Calculated properties

| formula | space group | system | functional | remark | result | lab value |
|---|---|---|---|---|---|---|
| AlAs doped to 10^20 cm⁻³ with beryllium, grown at 900 °C in 10^−1 bar of hydrogen with the anion chemical potential a fraction 0.7 of the way from the anion-poor to the anion-rich limit, and subsequently annealed at 400 °C | - | - | VASP (PBEsol) | in holes, at the solubility limit | log₁₀ of the upper limit on doping in cm⁻³ 20.24 | - |
| tetragonal La2BaC6 | I4/mmm | - | r²SCAN+rVV10 | - | volume 18.5 Å^3/atom | - |
| monoclinic lutetium oxysulfate | C2/c | - | r2SCAN | - | volume 11.2 Å^3/atom | - |
| Sc2RhGa | Fm-3m | (110) surface | RPBE | - | adsorption energy of atomic nitrogen at the GGA-RPBE level -1.14 eV | - |
| tetragonal ZrGdP | I4/mmm | - | r2SCAN | - | mass density 7.25 g/cm^3; formation energy ΔE_cp relative to the most competing phases 39 meV/atom; atomization energy per atom 5.54 eV/atom; density of states at the Fermi level 0.48 per eV per atom | - |
| tetragonal Ni2BaSi2 | I4/mmm | - | PBE | - | E_f -0.50 eV/atom | - |
| orthorhombic rubidium zirconate | Cmcm | - | r2SCAN | - | E_f -2.55 eV/atom | - |
| tetragonal cadmium indium sulfide(1 0 0) | I-4 | - | DD-RSH-CAM, with the vacuum from r²SCAN+rVV10 | - | E_vac − E_VBM (DD-RSH-CAM) 8.04 eV; DD-RSH-CAM electron affinity 4.93 eV | - |
| orthorhombic SnIn2Rh2 | Immm | - | r2SCAN | - | mass density 9.59 g/cm^3; formation energy ΔE_cp relative to the most competing phases 30 meV/atom; atomization energy per atom 4.21 eV/atom; density of states at the Fermi level 0.55 per eV per atom | - |
| K2CoIrS4 | C2/m | no spin | r²SCAN+rVV10 | - | E_f -0.84 eV/atom | - |
| gamma-Al4Cu9 | - | - | r2SCAN | - | mass density 7.04 g/cm^3; formation energy ΔE_cp relative to the most competing phases -14 meV/atom; atomization energy per atom 4.03 eV/atom; density of states at the Fermi level 0.22 per eV per atom | density 6.85 g/cm³ (γ) |
| tetragonal InScBa2O5 | P4/nmm | - | r2SCAN | - | mass density 5.92 g/cm^3; formation energy ΔE_cp relative to the most competing phases 32 meV/atom; atomization energy per atom 5.60 eV/atom | - |
| PbLaCuS3 | Pnma | - | r²SCAN+rVV10 | - | largest principal effective mass of holes 8.56 m0; energy separation between the highest and second-highest valence bands at the VBM k-point 0.11 eV; closest approach in energy of the next band to the lowest conduction band in the vicinity of the CBM 0.00 eV; minimum energy spacing between the highest and second-highest valence bands near the band edge 0.00 eV; splitting between the spin-up and spin-down conduction band minima 0.00 eV; energy separation between the VBM and the opposite-spin valence band edge 0.00 eV | - |
| tetragonal Th2PdN2 | I4/mmm | - | r2SCAN | - | volume 20.3 Å^3/atom | - |
| hexagonal IrLa2Si3(10-11) | P6/mmm | - | r2SCAN | - | work function Φ 3.00 eV | - |
| monoclinic PbGeS3 | P21/c | P substitutional on S | the study of a defect (r²SCAN+rVV10, against HSE06's band edges, with one trapped carrier's self-interaction removed) | - | formation energy of the defect with the Fermi level at mid-gap, under growth conditions that favour it 0.64 eV | - |
| tetragonal Zr2BaSeS3 | I4/mmm | - | r²SCAN+rVV10 | - | net magnetization 0.00 μB per atom | - |
| tetragonal RhCsGe | P4/nmm | - | PBE | - | volume 37.1 Å^3/atom | - |
| SiGeO4 with the STF topology at 345 K and 6 bar | - | - | PBE-D3(BJ) | - | energy relative to quartz 17.8 kJ/mol per T | - |
| cubic TlPd2La | Fm-3m | - | r2SCAN | - | mass density 10.63 g/cm^3; formation energy ΔE_cp relative to the most competing phases 94 meV/atom; atomization energy per atom 4.17 eV/atom; density of states at the Fermi level 0.56 per eV per atom | - |
| orthorhombic dicalcium silicate | Pna21 | - | a learned potential, harmonic, on a structure that the potential relaxed and DFT didn't | - | MLIP-predicted lowest ω_opt(Γ) (< 0 if imaginary) 84 1/cm; MLIP highest zone-center phonon frequency without the non-analytical correction 987 1/cm; lowest phonon frequency at cell-doubling wavevectors from a machine-learning potential (negative if imaginary) 55 1/cm; imaginary soft-mode frequency from an ML potential (most negative value, 0 if none) 0 1/cm; maximum phonon frequency (machine-learning potential) 1037 1/cm; ⟨ω_ph⟩ (ML potential) 416 1/cm | - |
| Ca–P pair in the 30 nm Ga18In18N36 layer | - | - | VASP (PBE+U) | - | trap energy measured from the top of the valence band 0.7681 eV; energy barrier for electron capture 0.136 eV; log10 of the trap-assisted (SRH) recombination lifetime -8.22 s; internal quantum efficiency at 1000 A/cm² 27.7 % | - |
| Pd on Rh(100), at 410 K and 0.2 ML/s | - | - | PBE | - | energy barrier for adatom migration on a terrace 0.725 eV; energy barrier for descending a step 0.814 eV | - |
| 0.65-micrometre layer of Al3GaSb4 containing 1 × 10¹⁵ dopant atoms per cubic centimetre | - | - | band-to-band tunnelling in the simulated diode, from HSE06-matched PBE bands | an upper limit | common logarithm of the tunnelling current at the onset of breakdown -20 A/cm² | - |